r²SCAN+rVV10 predicts that cubic HoMg(110) on orthorhombic YScO$_3$(100) (remark: this method failed a lab check: work of separation) has a work of separation W$_{sep}$ of 2.12 J m-2.